Calculated properties

| crystal | space group | case | method | result |
|---|---|---|---|---|
| Pb3MgSe2Te2 | R3m, No. 160 | - | PBEsol | mean atomic volume 29 Å³/atom |
| TaNbPdNi | P4mm, No. 99 | - | rSCAN | E_f -0.3 eV per atom |
| RbK2Cu3AsP | R3m, No. 160 | - | r2SCAN+D4 | mean atomic volume 24 Å³/atom |
| La3AlC | Pm-3m | - | LDA | density of states within about 0.4 eV of the Fermi energy 0.748 states/eV per atom |
| Ti4O | Pm-3m | - | PBEsol | mean atomic volume 14 Å³/atom |
| CdHgZn2S4 | Amm2, No. 38 | - | Stillinger-Weber (force field) | incompressibility 76 GPa |
| KInMo2O8 | P-3m1, No. 164 | - | DD-RSH-CAM | calculated minimum direct band gap 8.205 eV |
| two-layer pseudowollastonite (CaSiO3) | - | -1.2% uniaxial strain parallel to [001] | rigid-ion Morse (force field) | E(ε) − E(0) 0.438 meV per atom; uniaxial stress (tension positive) -0.818 GPa |